* Ba2Ag2BiSb (P-6m2), 1 + 1 superlattice: PET-MAD-S 1.6 (machine-learned potential) formation energy -0.88 eV/atom
* Hf2V4AsP (Amm2), 1 + 1 superlattice: DFT-PBEsol mean density of states in a window of roughly ±0.4 eV centred on E_F 0.605 states/eV per atom
* MoWB (P4/mbm), 1 + 1 superlattice: r2SCAN+SOC mean density of states in a window of roughly ±0.4 eV centred on E_F 0.540 states/eV per atom
* Sr4CdInSi2 (Pmm2), 1 + 1 superlattice: WC mean density of states in a window of roughly ±0.4 eV centred on E_F 0.590 states/eV per atom
* MgCdTeSe (P4mm), 2 + 2 superlattice: DFT-r2SCAN ρ 5.742 g/cm³, mean nearest-neighbour distance 2.778 angstrom, lattice parameter a 4.121 angstrom, c-axis lattice parameter 11.69 angstrom, average bond length from Te to its 6 closest atoms 2.982 angstrom, average bond length from Se to its 6 closest atoms 2.856 angstrom
* Ti2Pt (I4/mmm): DFT-HSE06 formation energy -0.79 eV/atom
* Nb2V2PdIn (Cmm2), 2 + 2 superlattice: vdW-DF-cx mean density of states in a window of roughly ±0.4 eV centred on E_F 0.849 states/eV per atom
* CaCoAuSiGe (Imm2), 1 + 1 superlattice: DFT-PBEsol Hill-averaged Poisson ratio 0.293, longitudinal acoustic velocity (polycrystalline average) 4.700 km/s, aggregate shear-wave velocity V_S 2.545 km/s, θ_D from the mean sound velocity 328.2 K
* CdHgSe2 (P-4m2), 2 + 2 superlattice: DFT-PBEsol G_H 14.56 GPa, VRH Young's modulus 39.95 GPa, Hill-averaged Poisson ratio 0.372, longitudinal acoustic velocity (polycrystalline average) 3.231 km/s, aggregate shear-wave velocity V_S 1.460 km/s, θ_D from the mean sound velocity 160.3 K
* MgSiO3 post-perovskite (Cmcm): DFT-r2SCAN (remark: doubtful) hole effective mass (harmonic mean over directions) 1.126 m_0
* CoNiCuAl3 (Pmma), 2 + 2 superlattice: EAM (force field) volume per atom 13.4 A^3/atom
* YScN2 (P4/nmm), 2 + 2 superlattice: DFT-r2SCAN (remark: doubtful) electron band mass 0.23 m_0